Calculated properties

Ga3Al2PSb4 (R3m), (11-20) surface, 6.4 Å film
functional: HSE
VBM depth below vacuum: 5.26 eV